Calculated properties

amorphous GeSe2, one Kr atom, at one cell's lowest site, centred 1.89 Å from the nearest atom of the undisturbed glass, closest contact Kr to Se 3.53 Å, at rest by r²SCAN+rVV10 (remark: a learned potential made the glass; counted from a lower form of the glass) → atoms-in-molecules (AIM) charge on krypton -0.02 e, greatest distance moved by any atom of the glass 2.05 Å, glass strain energy 0.04 eV